## WTi₃ (space group #225)
DFT (r2SCAN) results
shear modulus: 17 GPa
Young's modulus: 49 GPa

## Sn₄PdCs₂ (space group #68)
r²SCAN+rVV10 results
volume: 42.1 Å³ per atom

## ThZr2O6 (space group P-31m)
hybrid DFT (HSE06) results
calculated least direct gap: 5.79 eV
calculated band gap with spin-orbit coupling: 5.70 eV

## Th₂KO₂ (001) (space group #139)
r²SCAN+rVV10 results
work function: 2.33 eV